| Compound | Space group | Case | Method | Remark | Result |
|---|---|---|---|---|---|
| monoclinic gallium(III) oxide | - | Ca–Si complex (Ca_Ga–Si_Ga), lowest formation energy configuration for each q | HSEsol | the supercell may bias an open shell's anisotropy; not checked against measurements | lowest principal value of the force dipole tensor at defect charge q = +1, Fermi level at the top of the valence band (positive when it dilates the crystal) 4.4 eV; middle eigenvalue of the elastic dipole tensor, charge state +1, E_F at the valence band maximum (positive for lattice expansion) 9.5 eV; largest principal value of the elastic dipole tensor in charge state +1 with the Fermi level at the VBM (positive for lattice expansion) 13.3 eV |
| alpha-Al2O3 | R-3c | La on Al's site next to Zn on Al's site, in its lowest form at each charge | r2SCAN meta-GGA | not checked against measurements | lowest principal value of the force dipole tensor at defect charge q = -1, Fermi level at the top of the valence band (positive when it dilates the crystal) 18.4 eV; middle eigenvalue of the elastic dipole tensor, charge state -1, E_F at the valence band maximum (positive for lattice expansion) 44.8 eV; largest principal value of the elastic dipole tensor in charge state -1 with the Fermi level at the VBM (positive for lattice expansion) 48.7 eV |
| quartz-type germania | - | Cl at an interstitial site, in the energetically most favorable arrangement on its migration route | HSE06 hybrid DFT | not checked against measurements | lowest principal value of the force dipole tensor at defect charge q = +1, Fermi level at the top of the valence band (positive when it dilates the crystal) 2.6 eV; middle eigenvalue of the elastic dipole tensor, charge state +1, E_F at the valence band maximum (positive for lattice expansion) 3.3 eV; largest principal value of the elastic dipole tensor in charge state +1 with the Fermi level at the VBM (positive for lattice expansion) 5.6 eV |
| 4H-SiC | P63mc | Be on Si's site next to Ti on Si's site, in its lowest form at each charge | r2SCAN meta-GGA | not checked against measurements | lowest principal value of the force dipole tensor at defect charge q = -1, Fermi level at the top of the valence band (positive when it dilates the crystal) 4.0 eV; middle eigenvalue of the elastic dipole tensor, charge state -1, E_F at the valence band maximum (positive for lattice expansion) 6.9 eV; largest principal value of the elastic dipole tensor in charge state -1 with the Fermi level at the VBM (positive for lattice expansion) 8.5 eV |
| wurtzite gallium(III) nitride | - | B–Be complex (B_Ga–Be_i), lowest formation energy configuration for each q | HSE06 hybrid DFT | not checked against measurements | lowest principal value of the force dipole tensor at defect charge q = +2, Fermi level at the top of the valence band (positive when it dilates the crystal) -10.9 eV; middle eigenvalue of the elastic dipole tensor, charge state +2, E_F at the valence band maximum (positive for lattice expansion) -3.8 eV; largest principal value of the elastic dipole tensor in charge state +2 with the Fermi level at the VBM (positive for lattice expansion) 8.1 eV |
| monoclinic hafnia | No. 14 | Sn–W complex (Sn_Hf–W_Hf), lowest formation energy configuration for each q | HSE06 hybrid DFT | the supercell may bias an open shell's anisotropy; not checked against measurements | lowest principal value of the force dipole tensor at defect charge q = +1, Fermi level at the top of the valence band (positive when it dilates the crystal) -12.6 eV; middle eigenvalue of the elastic dipole tensor, charge state +1, E_F at the valence band maximum (positive for lattice expansion) -5.3 eV; largest principal value of the elastic dipole tensor in charge state +1 with the Fermi level at the VBM (positive for lattice expansion) 0.4 eV |
| ordered Hf0.5Zr0.5O2 | No. 7 | La–W complex (La_Hf–W_Hf), ordered alloy, lowest-energy configuration for each charge state | HSE06 hybrid DFT | not checked against measurements | lowest principal value of the force dipole tensor at defect charge q = +1, Fermi level at the top of the valence band (positive when it dilates the crystal) 8.1 eV; middle eigenvalue of the elastic dipole tensor, charge state +1, E_F at the valence band maximum (positive for lattice expansion) 15.5 eV; largest principal value of the elastic dipole tensor in charge state +1 with the Fermi level at the VBM (positive for lattice expansion) 16.0 eV |
| quartz (silicon dioxide) | No. 154 | Al–Al complex (Al_Si–Al_Si), lowest formation energy configuration for each q | HSEsol | the supercell may bias an open shell's anisotropy; not checked against measurements | lowest principal value of the force dipole tensor at defect charge q = +1, Fermi level at the top of the valence band (positive when it dilates the crystal) -9.8 eV; middle eigenvalue of the elastic dipole tensor, charge state +1, E_F at the valence band maximum (positive for lattice expansion) 6.3 eV; largest principal value of the elastic dipole tensor in charge state +1 with the Fermi level at the VBM (positive for lattice expansion) 13.4 eV |